Computed values

formula, symmetry, case, method, remark, result
diffusion of the Si self-interstitial along the metastable form of the coincidence interface of Si-terminated NiSi2(111) with N-terminated TiN(111), -, "near-coincidence 7:12 cell, rotated through 10.9°, TiN layer under -2.8% and -2.8% in-plane strain", r2SCAN, this method missed its lab check; an idealized interface; a path might leave an antisite behind; the clean interface may be only metastable, "migration activation energy Ea,m parallel to [-101] 1.41 eV; migration activation energy Ea,m parallel to [1-21] 1.41 eV"
"freestanding (0001)-oriented film of wurtzite AlN (P63mc, 6 cation layers thick)", -, "(2×2) cell, Cl⁻(ads) on the + face, H⁺(ads) on the − face, 3 of each per 33 Å²", r2SCAN+rVV10, not checked against measurements, average bond length d_avg in cation layer 1 counted from the face on the positive side of the polarization 1.991 Å; average bond length d_avg in cation layer 2 counted from the face on the positive side of the polarization 1.891 Å; average bond length d_avg in cation layer 3 counted from the face on the positive side of the polarization 1.890 Å; average bond length d_avg in cation layer 4 counted from the face on the positive side of the polarization 1.890 Å; average bond length d_avg in cation layer 5 counted from the face on the positive side of the polarization 1.891 Å; average bond length d_avg in cation layer 6 counted from the face on the positive side of the polarization 1.876 Å
Al-on-Ni antisite defect 1.4 Å under the Al-terminated (100) face of NiAl, -, -, rev-vdW-DF2, this method missed its lab check on pure metals, ΔE_seg (this site minus the equivalent site at 4.3 Å depth) -0.14 eV
Mn replacing Ti at the (011) twin boundary of C54-type TiSi2, -, "0.88 solute atoms per nm², with a the shortest axis and c the longest", r2SCAN + Landauer transport, this method missed its lab check on pure metals' clean boundaries; the solute hardly binds there; the solute's site lies off the boundary plane; what a magnetic solute adds depends strongly on the functional; the functionals differ on the solute's moment; may not be converged, spin-up specific resistance 2.77 fΩ m²; spin-resolved specific resistance (spin down) 1.77 fΩ m²
"amorphous multicomponent oxide with In, Ga and Zn cations in a mole ratio of 3:1:2", -, "O atom (bonded to 2 In and 2 Zn at 1.94 to 2.63 Å), defect-free, melt-quenched sample 4", LAK on r2SCAN geometries, such values missed their lab check; a learned potential made the glass, ¹⁷O quadrupolar coupling constant C_Q -2.46 MHz
hexagonal Ru, P63/mmc, "Ar on Ru's site at the basal ⟨a⟩ edge dislocation, slip vector 1/3⟨11-20⟩, slip plane (0001), line sense along ⟨1-100⟩, linear defect density 1 per 9.3 Å", PBEsol, -, "distance between Ar and its closest neighboring atom at the core 2.51 Å; Loewdin partial charge of the argon atom at the dislocation core 0.32 e; distance r from the core center, most stable site 1.9 Å; Voronoi excess volume of its most favourable core site before segregation 8.9 %"
amorphous HfO2 film on a monolayer of MoS2, -, O atom (bonded to 2 Hf at 1.89 to 2.07 Å with an angle of 144°; 0.0 Å from the defect's centre; 2.0 Å into the amorphous HfO2 from the interface) at an O dangling bond (backed by one Hf) (charge -1; 2.0 Å into the amorphous HfO2 from the interface) in a stack, HSE06 ΔSCF on HSE06+D3(BJ) geometries, atoms' shifts narrowly missed their lab check; one small model of the interface, change in the same atom's O 1s binding energy on introducing the defect -1.55 eV
L10 TiAl, -, "single-crystalline, (100) top surface, I ∥ [010], specularity parameter p = 0 at all surfaces", r2SCAN + a Boltzmann size-effect model, not checked against measurements; its bulk resistivity comes from a calculation that missed its lab check, thin-film resistivity at 295 K and 5 nm thickness 21.9 μΩ·cm; thin-film resistivity at 295 K and 10 nm thickness 18.1 μΩ·cm; thin-film resistivity at 295 K and 20 nm thickness 16.1 μΩ·cm
gas-phase reaction SbH2(OiPr) → SbH2(OH) + propene, -, -, CCSD(T)//PBE0-D3(BJ), not checked against measurements, enthalpy of reaction at 298 K 64.0 kJ mol⁻¹
amorphous InGaZnO4, -, "In atom (bonded to 5 O; 3.35 Å from the defect) at interstitial H (charge -1; as a hydroxyl; nearest metals Ga at 2.4 Å, Zn at 2.7 Å, In at 2.7 Å, Ga at 2.9 Å and Ga at 3.0 Å)", r2SCAN, "not checked against measurements; a learned potential made the glass; metals trap two of the electrons, and in HSE06 such forms are almost never as stable as charge +1; includes a lasting rearrangement of the glass; without the cell's charged background, about 0.2 eV higher per unit of positive charge; with the core hole its sign may differ", "In 1s binding energy shift without final-state effects, relative to the In average in the defect-free film -0.03 eV; initial-state In 1s core-level shift (CLS) from the same atom's binding energy in the pristine structure -0.30 eV"
clean TiN(100), -, "reaction RuO4 → RuO3* + O* at a full inhibitor layer of isopropanol (bound by iPrOH → C3H7O* + ½ H2; 5.0 per nm²), slab cell with a surface area of 1.78 nm²", optB88-vdW//r2SCAN+rVV10, not checked against measurements; other bonds change too, "reaction energy to the adsorbed products, relative to the separated reactants -3.54 eV"
aqueous half-reaction [Cu(H2PO4)(H2O)4]⁺ + e⁻ ⇌ [Cu(H2PO4)(H2O)2] + 2 H2O, -, "ligand, in any protonation state: phosphate", ωB97M-V/SMD//B3LYP-D4 with 12 explicit outer waters, the method's mean absolute error on like measurements is 0.19 V, standard redox potential (vs. SHE) 0.20 V
InAs (F-43m) at a substitutional Be doping level of 2.8×10²⁰ cm⁻³ (In-site dopant fraction x = 1.56%), -, "periodic dopants (q = 0), undoped r2SCAN+rVV10 cell", r2SCAN, the same calculation in HSE06 missed its lab check, "change in conductivity effective mass on including SOC (pristine host, rigid-band model, same hole density) 21 %"
gas-phase electron-impact dissociative ionization ClCN + e⁻ → Cl⁺ + CN + 2e⁻, -, parent molecule: cyanogen chloride, PBE0-D3(BJ)//ωB97X-D3(BJ), -, reaction threshold energy from thermochemistry at 0 K 17.57 eV
gas-phase dissociative electron attachment e⁻ + Sn(OEt) → Sn⁻ + OEt, -, -, ωB97M-V//ωB97X-D3(BJ), not checked against measurements; a structure keeps a stray imaginary mode, reaction threshold energy from thermochemistry at 0 K 1.96 eV
cubic Si, Fd-3m, "As on Si's site at the coherent twin boundary on (111), charge state 0, carrier included as in heavily doped material, relative to the bulk site", HSE06 on r2SCAN geometries (VASP), not checked against measurements; the cell has little or no gap, segregation energy in a hexagonally stacked layer 1.2 Å from the fault centre -0.015 eV; site energy at 2.0 Å from the fault center (cubic stacking) -0.026 eV